RuIr$_{3}$ (space group Pm-3m), fixed FeIr$_{3}$ cell; r2SCAN; density of states within about 0.2 eV of the Fermi level 0.895 states/eV per atom; shear modulus (Hill average) 258.2 GPa; Young's modulus (Hill average) 636.7 GPa; elastic constant C11 668.3 GPa; elastic constant C12 261.4 GPa; elastic constant C44 302.9 GPa
Ag$_{5}$Pt$_{2}$ (space group I4/mmm); r2SCAN+SOC; density of states within about 0.2 eV of the Fermi level 0.510 states/eV per atom
AgCu$_{4}$In$_{3}$ (space group P3m1); TM; density of states within about 0.2 eV of the Fermi level 0.341 states/eV per atom
NbV$_{4}$Pd$_{5}$ (space group P4/mmm); r2SCAN; density of states within about 0.2 eV of the Fermi level 0.917 states/eV per atom
MgLa$_{2}$MoO$_{6}$ (space group R-3); WC; density of states within about 0.2 eV of the Fermi level 0.450 states/eV per atom; spin polarisation near the Fermi level 100 %; largest spin moment on one atom 1.407 μB
W$_{5}$Al$_{2}$C$_{3}$ (space group R-3m), ε$_{biax}$ = -4.5% in the (11-20) plane; PBEsol; density of states within about 0.2 eV of the Fermi level 0.591 states/eV per atom; energy relative to the unstrained cell 70.43 meV/atom; mean in-plane stress, positive in tension -18.37 GPa
ScMnPd6 (space group P4/mmm); PBEsol; density of states within about 0.2 eV of the Fermi level 0.868 states/eV per atom; spin polarisation near the Fermi level 1.29 %; largest spin moment on one atom 3.806 μB; magnetocrystalline anisotropy (positive for an easy axis) -0.009 meV/atom; magnetocrystalline anisotropy per volume (positive for an easy axis) -0.102 MJ/m³; orbital moment of the most magnetic element 0.009 μB
ZrSe$_{3}$ (space group P2$_{1}$/m); vdW-DF-C09; density of states within about 0.2 eV of the Fermi level 0.122 states/eV per atom
CsCl-type InLa (space group Pm-3m), on the lattice of MgLa; r2SCAN; density of states within about 0.2 eV of the Fermi level 0.468 states/eV per atom; mean Fermi velocity 4.177 10⁵ m/s; shear modulus (Hill average) 21.51 GPa; Young's modulus (Hill average) 56.24 GPa; elastic constant C11 60.69 GPa; elastic constant C12 42.63 GPa
La3LuCo4Sn2 (space group Amm2); PBEsol; density of states within about 0.2 eV of the Fermi level 0.891 states/eV per atom; spin polarisation near the Fermi level -8.87 %; largest spin moment on one atom 0.525 μB
SrMg$_{2}$Hg$_{2}$ (space group I4/mmm), ε$_{biax}$ = +2.4% in the (100) plane; HISS (remark: doubtful: the k-mesh, or the interpolation on it, may be too coarse); density of states within about 0.2 eV of the Fermi level 0.506 states/eV per atom; energy relative to the unstrained cell 6.927 meV/atom; mean in-plane stress, positive in tension 0.236 GPa
EuMgSb (space group I4/mmm); r2SCAN; density of states within about 0.2 eV of the Fermi level 1.360 states/eV per atom; spin polarisation near the Fermi level 90.18 %; largest spin moment on one atom 6.533 μB
Hf$_{4}$FeIr$_{3}$ (space group I4/mmm); r2SCAN-L; density of states within about 0.2 eV of the Fermi level 0.673 states/eV per atom; spin polarisation near the Fermi level 9.67 %; largest spin moment on one atom 1.605 μB
MgAu$_{2}$Ga (space group Fm-3m), ε$_{biax}$ = +2.4% in the (001) plane; HSE06; density of states within about 0.2 eV of the Fermi level 0.218 states/eV per atom
Cd$_{3}$Sn$_{2}$SSe$_{4}$ (space group R3m), fixed Cd$_{3}$Zn$_{2}$SSe$_{4}$ cell; PBEsol; density of states within about 0.2 eV of the Fermi level 0.153 states/eV per atom
V3GaC (space group Pm-3m); PBEsol; density of states within about 0.2 eV of the Fermi level 1.204 states/eV per atom; spin polarisation near the Fermi level 3.59 %; shear modulus (Hill average) 53.27 GPa; Young's modulus (Hill average) 147.1 GPa; elastic constant C11 307.3 GPa; elastic constant C12 155.8 GPa